Computed values

1. ZnO (P63mc) with Nb on 1.39% of the Zn sites (5.9×10²⁰ cm⁻³), periodic array of neutral dopants, at the undoped r2SCAN lattice, site symmetry m, no spin-orbit coupling: LAK on r2SCAN geometries (remark: not checked against measurements; another form is close in energy, and other methods may prefer it) dopant scattering strength for electrons 0.54 eV from the band edge at scattering vector 0.40 Å⁻¹, as rms matrix element times cell volume 48 eV Å³
2. oxygen-doped c-BN (F-43m) (O on 1.56% of N sites, 1.3×10²¹ O atoms per cm³), periodic array of neutral dopants, at the undoped r2SCAN lattice, no spin-orbit coupling: r2SCAN meta-GGA (remark: not checked against measurements) dopant scattering strength for electrons 0.00 eV from the band edge at scattering vector 1.74 Å⁻¹, as rms matrix element times cell volume 110 eV Å³
3. P-site-doped InP (F-43m) with 6.1×10²⁰ Cl atoms per cm³ (3.12% of that sublattice), periodic array of neutral dopants, at the undoped r2SCAN+rVV10 lattice, site symmetry m, no spin-orbit coupling: LAK on r2SCAN geometries (remark: not checked against measurements; the host is distorted throughout the cell) dopant scattering strength for electrons 0.90 eV from the band edge at scattering vector 0.93 Å⁻¹, as rms matrix element times cell volume 70 eV Å³
4. C-doped Si3Ge (P-4m2, 0.521% of Si sites substituted, 1.9×10²⁰ cm⁻³), ordered alloy, periodic array of neutral dopants, site beside 4 Si, at the undoped r2SCAN lattice, site symmetry -42m, no spin-orbit coupling: TASK on r2SCAN geometries (remark: not checked against measurements; another form is close in energy, and other methods may prefer it) dopant scattering strength for electrons 0.20 eV from the band edge at scattering vector 0.40 Å⁻¹, as rms matrix element times cell volume 39 eV Å³
5. yttrium-doped c-SrTiO3 (Pm-3m) (Y on 12.5% of Sr sites, 2.1×10²¹ Y atoms per cm³), periodic array of neutral dopants, at the undoped r2SCAN lattice, no spin-orbit coupling: TASK on r2SCAN geometries (remark: not checked against measurements; forms that distort the whole host were lower) dopant scattering strength for electrons 0.09 eV from the band edge at scattering vector 0.80 Å⁻¹, as rms matrix element times cell volume 5 eV Å³
6. β-Ga2O3 (C2/m) with Ce on 1.67% of the Ga sites (6.3×10²⁰ cm⁻³), periodic array of neutral dopants, site beside 6 O, at the undoped r2SCAN lattice, no spin-orbit coupling: TASK on r2SCAN geometries (remark: not checked against measurements; dopant states pin the Fermi level, so the carrier count is an estimate) dopant scattering strength for electrons 0.92 eV from the band edge at scattering vector 0.56 Å⁻¹, as rms matrix element times cell volume 33 eV Å³
7. AlAs (F-43m) with Te on 3.12% of the As sites (6.8×10²⁰ cm⁻³), periodic array of neutral dopants, at the undoped r2SCAN lattice, no spin-orbit coupling: TASK on r2SCAN geometries (remark: not checked against measurements) dopant scattering strength for electrons 0.00 eV from the band edge at scattering vector 1.11 Å⁻¹, as rms matrix element times cell volume 97 eV Å³
8. anatase TiO2 (I41/amd) with Sn on 6.25% of the Ti sites (1.8×10²¹ cm⁻³), periodic array of neutral dopants, at the undoped r2SCAN lattice, no spin-orbit coupling: HSE06 on r2SCAN geometries (remark: not checked against measurements) dopant scattering strength for electrons 0.12 eV from the band edge at scattering vector 0.66 Å⁻¹, as rms matrix element times cell volume 61 eV Å³
9. Zn2SnO4 (P4122) with Zr replacing 12.5% of the Sn atoms, i.e. 1.5×10²¹ Zr atoms per cm³, periodic array of neutral dopants, at the undoped r2SCAN lattice, no spin-orbit coupling: HSE06 on r2SCAN geometries (remark: not checked against measurements) dopant scattering strength for electrons 1.69 eV from the band edge at scattering vector 0.81 Å⁻¹, as rms matrix element times cell volume 48 eV Å³
10. Sb-site-doped GaSb (F-43m) with 5.5×10²⁰ Te atoms per cm³ (3.12% of that sublattice), periodic array of neutral dopants, at the undoped r2SCAN+rVV10 lattice, no spin-orbit coupling: TASK on r2SCAN geometries (remark: not checked against measurements) dopant scattering strength for electrons 0.14 eV from the band edge at scattering vector 0.89 Å⁻¹, as rms matrix element times cell volume 63 eV Å³
11. Zn2SnO4 (P4122) with F on 3.12% of the O sites (1.5×10²¹ cm⁻³), periodic array of neutral dopants, site beside 3 Zn and 1 Sn, at the undoped r2SCAN lattice, site symmetry 1, no spin-orbit coupling: TASK on r2SCAN geometries (remark: not checked against measurements; another form is close in energy, and other methods may prefer it) dopant scattering strength for electrons 1.69 eV from the band edge at scattering vector 0.81 Å⁻¹, as rms matrix element times cell volume 14 eV Å³
12. In-site-doped InAs (F-43m) with 5.6×10²⁰ Ga atoms per cm³ (3.12% of that sublattice), periodic array of neutral dopants, at the undoped r2SCAN+rVV10 lattice, no spin-orbit coupling: TASK on r2SCAN geometries (remark: not checked against measurements) dopant scattering strength for electrons 1.27 eV from the band edge at scattering vector 0.90 Å⁻¹, as rms matrix element times cell volume 73 eV Å³
13. ZnSe (space group F-43m) doped with Cl to 1.4×10²¹ cm⁻³ (6.25% substitution of Se), periodic array of neutral dopants, at the undoped r2SCAN lattice, no spin-orbit coupling: HSE06 on r2SCAN geometries (remark: not checked against measurements) dopant scattering strength for electrons 1.25 eV from the band edge at scattering vector 1.11 Å⁻¹, as rms matrix element times cell volume 50 eV Å³
14. F_O-doped rutile-type GeO2 (P42/mnm) at 1.04% O-site occupancy (7.5×10^20 cm^-3), periodic array of neutral dopants, at the undoped r2SCAN lattice, no spin-orbit coupling: r2SCAN meta-GGA (remark: not checked against measurements) dopant scattering strength for electrons 1.07 eV from the band edge at scattering vector 0.62 Å⁻¹, as rms matrix element times cell volume 65 eV Å³
15. ZnO (P63mc) with V on 6.25% of the Zn sites (2.6×10²¹ cm⁻³), periodic array of neutral dopants, at the undoped r2SCAN lattice, no spin-orbit coupling: LAK on r2SCAN geometries (remark: not checked against measurements) dopant scattering strength for electrons 1.05 eV from the band edge at scattering vector 0.60 Å⁻¹, as rms matrix element times cell volume 21 eV Å³
16. Ga-site-doped GaP (F-43m) with 7.7×10²⁰ In atoms per cm³ (3.12% of that sublattice), periodic array of neutral dopants, at the undoped r2SCAN lattice, no spin-orbit coupling: r2SCAN meta-GGA (remark: not checked against measurements) dopant scattering strength for electrons 0.03 eV from the band edge at scattering vector 1.15 Å⁻¹, as rms matrix element times cell volume 8 eV Å³
17. P-site-doped AlP (F-43m) with 7.6×10²⁰ S atoms per cm³ (3.12% of that sublattice), periodic array of neutral dopants, at the undoped r2SCAN lattice, no spin-orbit coupling: HSE06 on r2SCAN geometries (remark: not checked against measurements) dopant scattering strength for electrons 0.00 eV from the band edge at scattering vector 1.15 Å⁻¹, as rms matrix element times cell volume 63 eV Å³
18. InAs (F-43m) with Al on 3.12% of the In sites (5.6×10²⁰ cm⁻³), periodic array of neutral dopants, at the undoped r2SCAN+rVV10 lattice, no spin-orbit coupling: LAK on r2SCAN geometries (remark: not checked against measurements) dopant scattering strength for electrons 1.27 eV from the band edge at scattering vector 0.90 Å⁻¹, as rms matrix element times cell volume 40 eV Å³
19. Sb-doped Si3Ge (P-4m2, 1.04% of Si sites substituted, 3.8×10²⁰ cm⁻³), ordered alloy, periodic array of neutral dopants, site beside 2 Si and 2 Ge, at the undoped r2SCAN lattice, site symmetry mm2, no spin-orbit coupling: TASK on r2SCAN geometries (remark: not checked against measurements; another form is close in energy, and other methods may prefer it) dopant scattering strength for electrons 0.21 eV from the band edge at scattering vector 0.57 Å⁻¹, as rms matrix element times cell volume 11 eV Å³
20. Te-substituted 2H-MoSe2 (P63/mmc, 1% of Se replaced, N_Te = 3.2×10²⁰ cm⁻³), bulk layered crystal, periodic array of neutral dopants, at the undoped r2SCAN+rVV10 lattice, no spin-orbit coupling: TASK on r2SCAN+rVV10 geometries (remark: not checked against measurements) dopant scattering strength for electrons 0.00 eV from the band edge at scattering vector 0.76 Å⁻¹, as rms matrix element times cell volume 6 eV Å³
21. diamond (Fd-3m) with Si on 3.12% of the C sites (5.5×10²¹ cm⁻³), periodic array of neutral dopants, at the undoped r2SCAN lattice, no spin-orbit coupling: LAK on r2SCAN geometries (remark: not checked against measurements) dopant scattering strength for electrons 0.34 eV from the band edge at scattering vector 1.25 Å⁻¹, as rms matrix element times cell volume 20 eV Å³
22. heavily O-doped AlN (P6₃mc) at a doping level of 6.7×10²⁰ cm⁻³ (1.39% of N replaced), periodic array of neutral dopants, at the undoped r2SCAN lattice, no spin-orbit coupling: r2SCAN meta-GGA (remark: not checked against measurements) dopant scattering strength for electrons 0.50 eV from the band edge at scattering vector 0.42 Å⁻¹, as rms matrix element times cell volume 250 eV Å³
23. Cl-substituted 2H-WSe2 (P63/mmc, 1% of Se replaced, N_Cl = 3.2×10²⁰ cm⁻³), bulk layered crystal, periodic array of neutral dopants, at the undoped r2SCAN+rVV10 lattice, no spin-orbit coupling: r2SCAN on r2SCAN+rVV10 geometries (remark: not checked against measurements) dopant scattering strength for electrons 0.01 eV from the band edge at scattering vector 0.76 Å⁻¹, as rms matrix element times cell volume 37 eV Å³
24. As-site-doped InAs (F-43m) with 5.6×10²⁰ P atoms per cm³ (3.12% of that sublattice), periodic array of neutral dopants, at the undoped r2SCAN+rVV10 lattice, no spin-orbit coupling: TASK on r2SCAN geometries (remark: not checked against measurements) dopant scattering strength for electrons 1.27 eV from the band edge at scattering vector 0.90 Å⁻¹, as rms matrix element times cell volume 19 eV Å³
25. heavily O-doped InN (P6₃mc) at a doping level of 4.5×10²⁰ cm⁻³ (1.39% of N replaced), periodic array of neutral dopants, at the undoped r2SCAN lattice, no spin-orbit coupling: TASK on r2SCAN geometries (remark: not checked against measurements) dopant scattering strength for electrons 0.90 eV from the band edge at scattering vector 0.37 Å⁻¹, as rms matrix element times cell volume 56 eV Å³
26. Hf-doped GaN (P63mc, 2.78% of Ga sites substituted, 1.2×10²¹ cm⁻³), periodic array of neutral dopants, at the undoped r2SCAN lattice, no spin-orbit coupling: LAK on r2SCAN geometries (remark: not checked against measurements) dopant scattering strength for electrons 1.21 eV from the band edge at scattering vector 0.61 Å⁻¹, as rms matrix element times cell volume 18 eV Å³
27. In-site-doped InP (F-43m) with 6.1×10²⁰ Tl atoms per cm³ (3.12% of that sublattice), periodic array of neutral dopants, at the undoped r2SCAN+rVV10 lattice, no spin-orbit coupling: r2SCAN meta-GGA (remark: not checked against measurements) dopant scattering strength for electrons 0.90 eV from the band edge at scattering vector 0.93 Å⁻¹, as rms matrix element times cell volume 75 eV Å³
28. 3C-SiC (space group F-43m) with 1.56% of the C atoms replaced by Se (7.6×10²⁰ cm⁻³), periodic array of neutral dopants, at the undoped r2SCAN lattice, no spin-orbit coupling: TASK on r2SCAN geometries (remark: not checked against measurements) dopant scattering strength for electrons 0.00 eV from the band edge at scattering vector 1.44 Å⁻¹, as rms matrix element times cell volume 210 eV Å³
29. BAs (F-43m) with C on 3.12% of the B sites (1.1×10²¹ cm⁻³), periodic array of neutral dopants, at the undoped r2SCAN lattice, no spin-orbit coupling: LAK on r2SCAN geometries (remark: not checked against measurements) dopant scattering strength for electrons 0.01 eV from the band edge at scattering vector 0.66 Å⁻¹, as rms matrix element times cell volume 60 eV Å³
30. Fd-3m diamond doped to a level of 2.8×10²¹/cm³ by replacing 1.56% of its C with Sb, periodic array of neutral dopants, at the undoped r2SCAN lattice, no spin-orbit coupling: HSE06 on r2SCAN geometries (remark: not checked against measurements) dopant scattering strength for electrons 0.00 eV from the band edge at scattering vector 0.88 Å⁻¹, as rms matrix element times cell volume 54 eV Å³
31. InGaZnO4 (R3m) containing 1.4×10²¹ cm⁻³ of B_In defects (11.1% of In sites), crystal with Ga and Zn in separate layers, periodic array of neutral dopants, at the undoped r2SCAN lattice, site symmetry m, no spin-orbit coupling: LAK on r2SCAN geometries (remark: not checked against measurements; another form is close in energy, and other methods may prefer it) dopant scattering strength for electrons 1.51 eV from the band edge at scattering vector 0.73 Å⁻¹, as rms matrix element times cell volume 85 eV Å³
32. In-site-doped InSb (F-43m) with 9.0×10²⁰ Si atoms per cm³ (6.25% of that sublattice), periodic array of neutral dopants, at the undoped r2SCAN+rVV10 lattice, no spin-orbit coupling: r2SCAN meta-GGA (remark: not checked against measurements; the doped cell's gap is inverted) dopant scattering strength for electrons 0.72 eV from the band edge at scattering vector 0.96 Å⁻¹, as rms matrix element times cell volume 81 eV Å³